crystal & case & theory & remark & result \\
\hline
amorphous In-Ga oxide (In:Ga = 2:1) & In atom (bonded to 7 O; 3.68 Å from the defect) at an O vacancy holding two H (charge 0; as two H on metals; the missing O was bonded to 1 In and 2 Ga; nearest metals Ga at 1.9 Å, Ga at 2.0 Å, In at 2.5 Å, In at 3.1 Å and In at 3.3 Å) & DFT (r2SCAN) & not checked against measurements; a learned potential made the glass; with the core hole its sign may differ & initial-state In 1s binding-energy shift (relative to its element's mean in the defect-free film) -0.02 eV; initial-state In 1s binding-energy shift (relative to the same atom without the defect) 0.05 eV \\
amorphous form of In$_{2}$O$_{3}$ & In atom (neighbours O at 2.15, 2.18, 2.24 and 2.25 Å; H at 1.74 Å; nearest metal In at 3.18 Å; 1.74 Å from the defect) at two interstitial H from a split H2 (charge 0; as one H on metal and a hydroxyl; the metals nearest to either H are In at 1.7 Å, In at 2.7 Å, In at 2.8 Å, In at 2.9 Å and In at 3.2 Å) & DFT (r2SCAN) & not checked against measurements; a learned potential made the glass; includes a lasting rearrangement of the glass; with the core hole its sign may differ & initial-state In 1s binding-energy shift (relative to its element's mean in the defect-free film) 0.33 eV; initial-state In 1s binding-energy shift (relative to the same atom without the defect) 0.01 eV \\
amorphous indium gallium zinc oxide with an atomic ratio of In:Ga:Zn = 1:3:2 & In atom (bonded to 6 O; to 5 O without the defect; 2.98 Å from the defect) at an O vacancy (charge +2; the missing O was bonded to 2 In and 1 Ga; nearest metals In at 2.2 Å, Ga at 2.8 Å, In at 3.0 Å, Zn at 3.2 Å and Ga at 3.3 Å) & DFT (r2SCAN) & not checked against measurements; a learned potential made the glass; without the cell's charged background, about 0.2 eV higher per unit of positive charge; with the core hole its sign may differ & initial-state In 1s binding-energy shift (relative to its element's mean in the defect-free film) 0.43 eV; initial-state In 1s binding-energy shift (relative to the same atom without the defect) 0.62 eV \\
amorphous indium gallium zinc oxide with an atomic ratio of In:Ga:Zn = 2:1:3 & In atom (bonded to 6 O; 2.80 Å from the defect) at interstitial H (charge -1; as a hydroxyl; nearest metals Zn at 2.5 Å, Zn at 2.6 Å, In at 2.8 Å, Ga at 3.0 Å and In at 3.2 Å) & DFT (r2SCAN) & not checked against measurements; a learned potential made the glass; it may ionize in a larger cell; metals trap two of the electrons, and in HSE06 such forms are almost never as stable as charge +1; includes a lasting rearrangement of the glass; without the cell's charged background, about 0.2 eV higher per unit of positive charge; with the core hole its sign may differ & initial-state In 1s binding-energy shift (relative to its element's mean in the defect-free film) 0.15 eV; initial-state In 1s binding-energy shift (relative to the same atom without the defect) 0.03 eV \\
amorphous indium gallium zinc oxide with an atomic ratio of In:Ga:Zn = 10:1:1 & In atom (with a share of the trapped electrons; neighbours O at 2.05, 2.23, 2.28, 2.41 and 2.53 Å; nearest metal In at 2.75 Å; 2.81 Å from the defect) at an O vacancy holding one H (charge -1; as H on metal; the missing O was bonded to 4 In; nearest metals In at 2.0 Å, In at 2.4 Å, Zn at 2.6 Å, In at 2.8 Å and In at 2.8 Å) & DFT (r2SCAN) & not checked against measurements; a learned potential made the glass; it may ionize in a larger cell; metals trap two of the electrons, and in HSE06 such forms are almost never as stable as charge +1; includes a lasting rearrangement of the glass; without the cell's charged background, about 0.2 eV higher per unit of positive charge; with the core hole its sign may differ & initial-state In 1s binding-energy shift (relative to its element's mean in the defect-free film) 0.36 eV; initial-state In 1s binding-energy shift (relative to the same atom without the defect) -0.04 eV \\
amorphous indium gallium zinc oxide with an atomic ratio of In:Ga:Zn = 1:2:1 & In atom (bonded to 5 O and 1 H; to 6 O without the defect; 1.80 Å from the defect) at an O vacancy holding two H (charge 0; as two H on metals; the missing O was bonded to 2 In, 1 Ga and 1 Zn; nearest metals Zn at 2.1 Å, In at 2.2 Å, Ga at 2.3 Å, In at 2.4 Å and In at 3.3 Å) & DFT (r2SCAN) & not checked against measurements; a learned potential made the glass; with the core hole its sign may differ & initial-state In 1s binding-energy shift (relative to its element's mean in the defect-free film) -0.31 eV; initial-state In 1s binding-energy shift (relative to the same atom without the defect) -0.03 eV \\
indium gallium oxide (amorphous, 1 In per 5 Ga) & In atom (bonded to 4 O; 3.21 Å from the defect) at interstitial H (charge +1; as a hydroxyl; nearest metals Ga at 2.3 Å, Ga at 2.5 Å, Ga at 2.7 Å, In at 2.9 Å and In at 3.1 Å) & DFT (r2SCAN) & not checked against measurements; a learned potential made the glass; without the cell's charged background, about 0.2 eV higher per unit of positive charge; with the core hole its sign may differ & initial-state In 1s binding-energy shift (relative to its element's mean in the defect-free film) 0.33 eV; initial-state In 1s binding-energy shift (relative to the same atom without the defect) 0.12 eV \\
amorphous indium gallium zinc oxide with an atomic ratio of In:Ga:Zn = 5:1:3 & In atom (bonded to 5 O; 2.36 Å from the defect) at an O vacancy (charge +2; the missing O was bonded to 2 In and 2 Zn; nearest metals Zn at 1.8 Å, Zn at 2.0 Å, In at 2.4 Å, In at 2.4 Å and Ga at 3.1 Å) & DFT (r2SCAN) & not checked against measurements; a learned potential made the glass; includes a lasting rearrangement of the glass; without the cell's charged background, about 0.2 eV higher per unit of positive charge; with the core hole its sign may differ & initial-state In 1s binding-energy shift (relative to its element's mean in the defect-free film) 0.26 eV; initial-state In 1s binding-energy shift (relative to the same atom without the defect) -0.06 eV \\
amorphous In-Zn oxide (In:Zn = 5:1) & In atom (bonded to 5 O; 3.30 Å from the defect) at an O vacancy (charge +2; the missing O was bonded to 2 In and 1 Zn; nearest metals Zn at 2.3 Å, In at 2.5 Å, In at 2.9 Å, Zn at 3.2 Å and In at 3.2 Å) & DFT (r2SCAN) & not checked against measurements; a learned potential made the glass; without the cell's charged background, about 0.2 eV higher per unit of positive charge; with the core hole its sign may differ & initial-state In 1s binding-energy shift (relative to its element's mean in the defect-free film) 0.30 eV; initial-state In 1s binding-energy shift (relative to the same atom without the defect) 0.18 eV \\
indium zinc oxide (amorphous, 2 In per 1 Zn) & In atom (bonded to 5 O and 1 H; to 6 O without the defect; 1.95 Å from the defect) at an O vacancy holding one H (charge +1; as H on metal; the missing O was bonded to 3 In; nearest metals In at 2.1 Å, In at 2.2 Å, In at 2.5 Å, Zn at 3.1 Å and Zn at 3.1 Å) & DFT (r2SCAN) & not checked against measurements; a learned potential made the glass; without the cell's charged background, about 0.2 eV higher per unit of positive charge; with the core hole its sign may differ & initial-state In 1s binding-energy shift (relative to its element's mean in the defect-free film) 0.76 eV; initial-state In 1s binding-energy shift (relative to the same atom without the defect) 0.45 eV \\
indium zinc oxide (amorphous, 1 In per 3 Zn) & In atom (bonded to 5 O; 3.31 Å from the defect) at an O vacancy holding one H (charge +1; as H on metal; the missing O was bonded to 1 In and 3 Zn; nearest metals In at 1.8 Å, Zn at 2.1 Å, Zn at 2.2 Å, Zn at 2.2 Å and In at 3.3 Å) & DFT (r2SCAN) & not checked against measurements; a learned potential made the glass; without the cell's charged background, about 0.2 eV higher per unit of positive charge; with the core hole its sign may differ & initial-state In 1s binding-energy shift (relative to its element's mean in the defect-free film) 0.26 eV; initial-state In 1s binding-energy shift (relative to the same atom without the defect) 0.11 eV \\
amorphous indium gallium zinc oxide with an atomic ratio of In:Ga:Zn = 2:1:1 & In atom (bonded to 6 O; 2.42 Å from the defect) at interstitial H (charge -1; as a hydroxyl; nearest metals In at 2.4 Å, Ga at 2.5 Å, In at 2.8 Å, In at 2.8 Å and In at 3.2 Å) & DFT (r2SCAN) & not checked against measurements; a learned potential made the glass; it may ionize in a larger cell; metals trap two of the electrons, and in HSE06 such forms are almost never as stable as charge +1; includes a lasting rearrangement of the glass; without the cell's charged background, about 0.2 eV higher per unit of positive charge; with the core hole its sign may differ & initial-state In 1s binding-energy shift (relative to its element's mean in the defect-free film) 0.13 eV; initial-state In 1s binding-energy shift (relative to the same atom without the defect) -0.17 eV \\
indium gallium oxide (amorphous, 3 In per 1 Ga) & In atom (bonded to 6 O; 3.42 Å from the defect) at an O vacancy holding two H (charge 0; as two H on metals; the missing O was bonded to 3 In and 1 Ga; nearest metals Ga at 2.1 Å, In at 2.2 Å, In at 2.2 Å, In at 2.3 Å and In at 3.6 Å) & DFT (r2SCAN) & not checked against measurements; a learned potential made the glass; with the core hole its sign may differ & initial-state In 1s binding-energy shift (relative to its element's mean in the defect-free film) 0.10 eV; initial-state In 1s binding-energy shift (relative to the same atom without the defect) 0.07 eV \\
amorphous indium gallium zinc oxide with an atomic ratio of In:Ga:Zn = 1:4:1 & In atom (bonded to 6 O; 3.69 Å from the defect) at an O vacancy (charge 0; the missing O was bonded to 1 In, 2 Ga and 1 Zn; nearest metals Ga at 1.5 Å, Zn at 1.7 Å, Ga at 2.3 Å, In at 2.3 Å and Ga at 3.5 Å) & DFT (r2SCAN) & not checked against measurements; a learned potential made the glass; with the core hole its sign may differ & initial-state In 1s binding-energy shift (relative to its element's mean in the defect-free film) 0.16 eV; initial-state In 1s binding-energy shift (relative to the same atom without the defect) 0.10 eV \\
amorphous In-Ga-Zn oxide (In:Ga:Zn = 1:1:4) & In atom (neighbours O at 2.07, 2.11, 2.12, 2.16 and 2.19 Å; nearest metal Zn at 3.05 Å), defect-free, quenched sample 5 & DFT (r2SCAN) & not checked against measurements; a learned potential made the glass & initial-state In 1s binding-energy shift (relative to its element's mean in the defect-free film) -0.17 eV \\
amorphous In-Ga-Zn oxide (In:Ga:Zn = 3:1:1) & In atom (bonded to 5 O; 3.66 Å from the defect) at an O vacancy holding two H (charge 0; as two H on metals; the missing O was bonded to 3 In and 1 Zn; nearest metals In at 2.1 Å, In at 2.1 Å, Zn at 2.3 Å, In at 2.5 Å and Zn at 2.9 Å) & DFT (r2SCAN) & not checked against measurements; a learned potential made the glass; with the core hole its sign may differ & initial-state In 1s binding-energy shift (relative to its element's mean in the defect-free film) 0.32 eV; initial-state In 1s binding-energy shift (relative to the same atom without the defect) -0.06 eV \\
a-InGaZnO$_{4}$ cooled at a rate of 3 × 10¹² K/s & In atom (neighbours O at 2.04, 2.08, 2.10 and 2.12 Å; nearest metal Zn at 3.16 Å; 3.95 Å from the defect) at an O vacancy (charge +2; the missing O was bonded to 3 Ga; nearest metals Ga at 1.6 Å, Ga at 2.1 Å, Ga at 2.7 Å, Ga at 2.7 Å and In at 3.2 Å) & DFT (r2SCAN) & not checked against measurements; a learned potential made the glass; includes a lasting rearrangement of the glass; without the cell's charged background, about 0.2 eV higher per unit of positive charge; with the core hole its sign may differ & initial-state In 1s binding-energy shift (relative to its element's mean in the defect-free film) 0.38 eV; initial-state In 1s binding-energy shift (relative to the same atom without the defect) -0.29 eV \\
indium zinc oxide (amorphous, 1 In per 2 Zn) & In atom (with a share of the trapped electrons; neighbours O at 2.22, 2.23 and 2.26 Å; nearest metal Zn at 2.87 Å; 4.03 Å from the defect) at an O vacancy holding one H (charge -1; as H on metal; the missing O was bonded to 4 Zn; nearest metals Zn at 1.7 Å, Zn at 1.8 Å, Zn at 2.3 Å, Zn at 3.2 Å and Zn at 3.4 Å) & DFT (r2SCAN) & not checked against measurements; a learned potential made the glass; it may ionize in a larger cell; metals trap two of the electrons, and in HSE06 such forms are almost never as stable as charge +1; includes a lasting rearrangement of the glass; without the cell's charged background, about 0.2 eV higher per unit of positive charge; with the core hole its sign may differ & initial-state In 1s binding-energy shift (relative to its element's mean in the defect-free film) 0.40 eV; initial-state In 1s binding-energy shift (relative to the same atom without the defect) 0.43 eV \\
amorphous In-Ga-Zn oxide (In:Ga:Zn = 3:2:1) & In atom (bonded to 5 O and 1 H; to 6 O without the defect; 2.02 Å from the defect) at an O vacancy holding one H (charge +1; as H on metal; the missing O was bonded to 1 In, 1 Ga and 1 Zn; nearest metals Ga at 1.8 Å, In at 2.1 Å, Zn at 2.3 Å, Ga at 3.1 Å and In at 3.7 Å) & DFT (r2SCAN) & not checked against measurements; a learned potential made the glass; without the cell's charged background, about 0.2 eV higher per unit of positive charge; with the core hole its sign may differ & initial-state In 1s binding-energy shift (relative to its element's mean in the defect-free film) 0.84 eV; initial-state In 1s binding-energy shift (relative to the same atom without the defect) 0.58 eV \\
amorphous indium gallium zinc oxide with an atomic ratio of In:Ga:Zn = 2:1:2 & In atom (bonded to 5 O; 3.63 Å from the defect) at interstitial H (charge -1; as a hydroxyl; nearest metals In at 2.6 Å, Zn at 2.6 Å, Zn at 2.6 Å, In at 2.7 Å and In at 2.8 Å) & DFT (r2SCAN) & not checked against measurements; a learned potential made the glass; it may ionize in a larger cell; metals trap two of the electrons, and in HSE06 such forms are almost never as stable as charge +1; without the cell's charged background, about 0.2 eV higher per unit of positive charge; with the core hole its sign may differ & initial-state In 1s binding-energy shift (relative to its element's mean in the defect-free film) 0.00 eV; initial-state In 1s binding-energy shift (relative to the same atom without the defect) -0.02 eV \\
amorphous In-Ga oxide (In:Ga = 1:2) & In atom (bonded to 5 O; 3.62 Å from the defect) at an O vacancy with one H 4.3 Å away (charge +1; as H on metal; the missing O was bonded to 1 In and 2 Ga; the metals nearest to the vacant site are Ga at 1.9 Å, In at 2.0 Å, Ga at 2.3 Å, In at 2.9 Å and Ga at 3.5 Å) & DFT (r2SCAN) & not checked against measurements; a learned potential made the glass; without the cell's charged background, about 0.2 eV higher per unit of positive charge; with the core hole its sign may differ & initial-state In 1s binding-energy shift (relative to its element's mean in the defect-free film) 0.10 eV; initial-state In 1s binding-energy shift (relative to the same atom without the defect) -0.03 eV \\
indium gallium oxide (amorphous, 1 In per 1 Ga) & In atom (with a share of the trapped electrons; neighbours O at 2.13, 2.14, 2.24 and 2.35 Å; nearest metal In at 2.79 Å; 2.84 Å from the defect) at interstitial H (charge -1; as a hydroxyl; nearest metals Ga at 2.6 Å, In at 2.7 Å, In at 2.9 Å, In at 2.9 Å and Ga at 2.9 Å) & DFT (r2SCAN) & not checked against measurements; a learned potential made the glass; metals trap two of the electrons, and in HSE06 such forms are almost never as stable as charge +1; without the cell's charged background, about 0.2 eV higher per unit of positive charge; with the core hole its sign may differ & initial-state In 1s binding-energy shift (relative to its element's mean in the defect-free film) 0.28 eV; initial-state In 1s binding-energy shift (relative to the same atom without the defect) 0.19 eV \\
indium zinc oxide (amorphous, 1 In per 1 Zn) & In atom (bonded to 5 O; 3.49 Å from the defect) at an O vacancy with one H 4.2 Å away (charge +1; as H on metal; the missing O was bonded to 3 In and 1 Zn; the metals nearest to the vacant site are In at 2.0 Å, In at 2.3 Å, In at 2.5 Å, Zn at 2.6 Å and Zn at 2.6 Å) & DFT (r2SCAN) & not checked against measurements; a learned potential made the glass; without the cell's charged background, about 0.2 eV higher per unit of positive charge; with the core hole its sign may differ & initial-state In 1s binding-energy shift (relative to its element's mean in the defect-free film) 0.13 eV; initial-state In 1s binding-energy shift (relative to the same atom without the defect) -0.19 eV \\
indium zinc oxide (amorphous, 1 In per 5 Zn) & In atom (bonded to 5 O; to 6 O without the defect; 2.50 Å from the defect) at an O vacancy (charge 0; the missing O was bonded to 1 In and 3 Zn; nearest metals Zn at 1.7 Å, Zn at 1.7 Å, Zn at 1.7 Å, In at 2.5 Å and In at 3.4 Å) & DFT (r2SCAN) & not checked against measurements; a learned potential made the glass; with the core hole its sign may differ & initial-state In 1s binding-energy shift (relative to its element's mean in the defect-free film) 0.05 eV; initial-state In 1s binding-energy shift (relative to the same atom without the defect) 0.28 eV \\